DFT (r2SCAN) predicts that Na substituting for Ti in amorphous Ru₅₀Ti₅₀ (averaged over the different sites) (remark: a learned potential made the glass) has an atoms-in-molecules (AIM) charge on Na of 0.71 e, a volume assigned to sodium by Bader partitioning of the charge density of 6.8 Å3, a Na magmom of 0 μ_B and a distance from Na to its nearest neighbor of 2.55 Å. hybrid DFT (HSE06) gives the complex formed by a substitutional magnesium impurity at the silicon site and a substitutional boron impurity at the carbon site in 4H-silicon carbide (on the quasi-cubic site of C and the quasi-cubic site of Si, net spin 1 μB at charge +2 and 2 μB at charge +1) (remark: it has rearranged away from the named sites; one charge is never the lowest (negative U); the same atoms are lower as another defect; such barriers missed their lab check, and real ones can be far lower) a ΔE_b for e⁻ capture (Marcus), initial charge state +2 of 0.74 eV and a Marcus-theory energy barrier to hole capture, initial charge +1 of 0.61 eV. DFT (r2SCAN) gives the complex formed by a vacant oxygen site and a substitutional magnesium impurity at the silicon site in low quartz (silica) (total spin moment of 1 μB in the -1 charge state and 0 μB in the -2 charge state, with a metastable structure in the -2 charge state) a ΔQ (-1/-2) of 2.91 amu^½ Å and a peak atomic displacement for the -1/-2 charge-state pair of 0.36 Å. ωB97X-D3(BJ) gives an intermediate of the gas-phase ligand exchange In(C2H5)2F + Zn(C2H5)2 → In(C2H5)3 + Zn(C2H5)F (singlet, with both the old and the new bonds) an interatomic distance R(In-F) for the bond cleaved during the reaction of 2.13 Å, a Mayer bond order for the indium–fluorine bond that undergoes cleavage in the reaction of 0.30, an interatomic distance R(Zn-C) for the bond cleaved during the reaction of 2.11 Å, a Mayer bond order for the zinc–carbon bond that undergoes cleavage in the reaction of 0.75, an In–C distance (bond formed in the reaction) of 2.48 Å and a MBO(In–C) for the bond formed during the reaction of 0.24. DFT (r2SCAN) gives cubic Ru (ruthenium) in Fm3̄m, cubic (relaxed [111] tensile loading at a fixed hydrostatic pressure of 8 GPa, with the pressurized crystal as the stress and strain reference) (remark: past the first instability in r2SCAN) a ρv² of the slowest elastic wave at 5% elongation of 101.8 GPa, a ρv² of the slowest elastic wave at 10% elongation of 63.3 GPa and a ρv² of the slowest elastic wave at 15% elongation of 48.1 GPa. harmonic transition-state theory on optB88-vdW//rev-vdW-DF2 predicts that the surface reaction cyclo[CH(O)CHCHCHCH](ads) → cyclo[CCHCH(O)CHCH](ads) + H(ads) on Rh(100) (remark: the same calculation in rev-vdW-DF2 missed its lab check on barriers) has a log₁₀ of the forward rate constant k_f (s⁻¹) at 200 °C of 4.3, a log₁₀ of the forward rate constant k_f (s⁻¹) at 300 °C of 5.9, a log₁₀ of the forward rate constant k_f (s⁻¹) at 400 °C of 7.0 and a log10 of the reverse rate constant in s⁻¹ at 300 °C, per site at unit coverages of 9.0. r2SCAN+rVV10 on rescaled r2SCAN geometries predicts that S trapped at a vacancy of W in tetragonal WSi₂ (tungsten disilicide) in I4/mmm, tetragonal (remark: not checked against measurements) has a log₁₀(N_vac/N_host) for a trapped S fraction of 0.5 at T = 100 °C of -71.6, a log₁₀(N_vac/N_host) for a trapped S fraction of 0.5 at T = 400 °C of -40.1 and a log₁₀(N_vac/N_host) for a trapped S fraction of 0.5 at T = 800 °C of -25.5. RPBE//rev-vdW-DF2 predicts that WO(CH₃)Cl₃* + H* -> WOCl₃* + CH₄* on W (110) (remark: the barrier may be far too high, as the path may not begin at the reactant's lowest pose) has an activation energy relative to the separately adsorbed reactants of 1.26 eV. LAK on r2SCAN geometries predicts that a Ga atom (bonded to 4 O; to 5 O without the defect; 3.38 Å from the defect) at an O vacancy (charge 0; the missing O was bonded to 1 In and 2 Ga; nearest metals In at 1.5 Å, Ga at 1.9 Å, In at 3.2 Å, Ga at 3.2 Å and Ga at 3.4 Å) in amorphous In-Ga oxide (In:Ga = 2:1) (remark: such values missed their lab check; a learned potential made the glass; includes a lasting rearrangement of the glass; the sign means little, as η is near 1) has a nuclear quadrupole coupling constant C_Q of ⁷¹Ga of -19.1 MHz. rev-vdW-DF2 gives chd adsorbed on Mo/Si-terminated tetragonal MoSi2(110) (chd: 1,3-cyclohexadiene) (remark: this method missed its lab check) an E_ads (negative if bound) of -1.95 eV and an E_f (vs. CH₄(g), H₂(g)) of 4.60 eV. optB86b-vdW on r2SCAN geometries predicts that dissolved Au in orthorhombic Mo₂C (dimolybdenum carbide) in Pbcn, orthorhombic (Δμ_i ≤ 0 and vacancy E_f ≥ 0 as the only bounds on the rich limits, no limits from other compounds) (remark: not checked against measurements) has an equilibrium E_a for interstitial diffusion from the ground-state site, Mo-rich of 4.46 eV and an equilibrium E_a for interstitial diffusion from the ground-state site, C-rich of 4.74 eV. PBEsol on HSE06 geometries predicts that a substitutional tungsten impurity at the gallium site in monoclinic InGaZnO₄ (IGZO) in P2/m, monoclinic (Ga and Zn ordered in rows, charge +2, spin 1/2, about Cs symmetry, nucleus: In with 6 O at 2.12 to 2.29 Å, 3.69 Å from the atom with the most spin, mean of 2 alike) (remark: sensitive to the k-mesh; the sign means little, as η is near 1) has an indium-115 quadrupole coupling constant eQV_zz/h of 165 MHz. HSE06 on r2SCAN+rVV10 geometries gives a free-standing (010) slab of polar orthorhombic (Pca21) Hf₀.₅Zr₀.₅O₂ with 6 cation layers (polar axis: c, ordering: alternate Hf and Zr planes, adsorbate loading per face: 3 H₂O per 27 Å²) (remark: the same calculation in r2SCAN+rVV10 missed its lab check) a surface energy (mean of both faces, relative to the crystal and free H2O at 0 K) of -0.3 J m-2. r2SCAN+rVV10 gives Sn-doped tetragonal ZrO₂ (P42/nmc) with 6.25% of the cation sites substituted (epitaxially strained to the (001) plane of the polar phase at 0% biaxial strain, in its own lowest-energy orientation, single Zr₃₀Sn₂O₆₄ SQS) an average QTAIM atomic charge of Sn of 2.58 e, an average QTAIM atomic charge of Zr of 2.70 e and an average QTAIM atomic charge of O of -1.34 e. optB88-vdW//rev-vdW-DF2 predicts that the reaction Zr(C2H5)F3* + H* → ZrF3* + C2H6* on Al-terminated D023-ZrAl3(110) (remark: the same calculation in rev-vdW-DF2 missed its lab check; the saddle is only one stage's, and another may be higher; DFT didn't follow the whole path) has an activation energy relative to the separately adsorbed reactants of 0.80 eV. PBEsol ΔSCF on r2SCAN+rVV10 geometries predicts that a surface Al atom (bonded to H and 3 N; 0.1 Å above the adsorbate-free surface's top heavy atom; one of 2 alike) beside reacted trisilylamine (split into H7NSi3 (on N) and 2 × H (on Al)) on bare AlN(101̄0) surface (adsorbate coverage of 1.08 per nm²) (remark: its lab check passed, but had no case like this; other products may be lower) has a ΔE_B(Al 2p3/2) relative to the substrate line of 0.35 eV. rev-vdW-DF2 gives a complex of substitutional Ga_B and a neighboring H adatom in an isolated h-BN monolayer (remark: such values missed their lab check) a trap level E_t − E_v (1+/0) of 0.28 eV, a (+1/0) charge transition level relative to the vacuum level of -5.69 eV, a trap level E_t − E_v (0/1-) of 1.82 eV and a (0/-1) charge transition level relative to the vacuum level of -4.15 eV. DFT (r2SCAN) gives the complex formed by a substitutional gallium impurity at the zirconium site and a substitutional chlorine impurity at the oxygen site in m-zirconia (net charge 0, at the O lattice position having 3 Zr atoms 2.05 to 2.16 Å away) (remark: such values missed their lab check) an initial-state O 1s core-level binding energy shift relative to the pristine crystal for an atom 5.2 Å from the defect center of 0.21 eV, an initial-state O 1s core-level binding energy shift relative to the pristine crystal for an atom 5.3 Å from the defect center of -0.14 eV and an initial-state O 1s core-level binding energy shift relative to the pristine crystal for an atom 5.4 Å from the defect center of 0.23 eV. HISS gives H interstitial in amorphous In-W-Zn-O (In:W:Zn = 3:1:2) (averaged over samples, E_F at the CBM, relative to ½H₂) (remark: a learned potential made the glass; the activation energy is too high, to judge by measurements on In-Ga-Zn oxides) an E_f + E_m (lowest formation energy, long-range migration barrier), q = +1 of 0.94 eV. rev-vdW-DF2 predicts that the reaction Si2H6* → SiH3SiH2* + H* on Si-terminated C54-TiSi2(111) precovered with 15.4 F per nm² (1.36 nm² cell) (remark: this method missed its lab check on clean surfaces' barriers; the layer has a lower arrangement that the search missed; the surface itself rearranges; counts from the reactant's rearranged layer; the top may be too high, as its layer is in a higher form than the reactant's; may include a further rebuilding of the surface; it binds differently on the clean surface) has a ΔΔE_TS (covered − clean, each vs. gas phase) of 1.80 eV. transition-state theory with Eckart tunneling on ωB97M-V//ωB97X-D3(BJ) gives the gas-phase protolysis Ta((CH3)3CN)(N(CH3)2)3 + CH3CH(CH3)OH → Ta(CH3CH(CH3)O)((CH3)3CN)(N(CH3)2)2 + HN(CH3)2 (remark: this method missed its lab check on rates; overstated, as the saddle lies below the reactants) a log10 per-collision reaction probability (HPL, 100 °C) of -2.8, a log10 per-collision reaction probability (HPL, 200 °C) of -3.7, a log10 per-collision reaction probability (HPL, 300 °C) of -4.3 and a log10 per-collision reaction probability (HPL, 400 °C) of -4.6. DD-PBE0 on HSE06 geometries predicts that the complex formed by a substitutional zirconium impurity at the aluminum site and a substitutional germanium impurity at the aluminum site in α-alumina in R3̄c, rhombohedral (charge +1, spin 1/2, about C3 symmetry, nucleus: Al with 6 O at 1.83 to 1.98 Å, 3.41 Å from the atom with the most spin, mean of 3 alike) (remark: this charge is never the stable one) has a ²⁷Al quadrupolar coupling constant of 2.92 MHz and an integrated spin magnetization in the atom's Voronoi volume of 0.002 electrons. r2SCAN+rVV10 predicts that the ligand transfer F* + Si(CH3)3(NMe2) → NMe2* + SiF(CH3)3, which hands NMe2 to a top In atom (originally bonded to 6 F) on InF₃(011̄2) surface (cell area 1.17 nm²) has an interatomic N-In distance in the activated complex (bond made by the reaction) of 2.23 Å, an interatomic Si-F distance in the activated complex (bond made by the reaction) of 1.97 Å, a r(Si-N) at the TS, bond broken of 2.04 Å, a r(F-In) at the TS, bond broken of 3.04 Å and a ν_imag of the transition state (lower bound) of 41 cm^-1. rev-vdW-DF2 gives Ir(CH₂CHCH₂)(CO)₃* dissociation to Ir(CH₂CHCH)(CO)₃* + H* on CO/Ir(111) with 5.6 CO species/nm² (A = 1.61 nm²) (remark: the barrier may be far too high, as the path may not begin at the reactant's lowest pose) a breaking C-H bond distance at the TS of 1.57 Å, a ν‡ (magnitude of the imaginary frequency, fixed slab) of 583 cm^-1, a q_Bader(ads) at the TS of -0.37 e and a change in forward activation energy on including zero-point energy of -0.16 eV.